Simulation summary

compound  space group  functional  remark  result
Sr5Pd2Au  I4/mcm  r2SCAN  metallic, and in good metals electrons carry most of the heat  bulk-to-shear modulus ratio 2.71; longitudinal wave velocity 2.93 km s⁻¹; sound velocity vT (shear mode) 1.45 km s⁻¹; Debye velocity 1.63 km s⁻¹; θD 153 K; minimum lattice thermal conductivity 0.32 W/(m K)
Mg₃Pd₃Au₂  Pmmm  r2SCAN  -  shear modulus 50.8 GPa; modulus of elasticity in tension 133 GPa; Poisson coefficient 0.31; mass per unit volume 10.1 g/cm³; bulk modulus B 119 GPa; universal anisotropy index A^U 0.67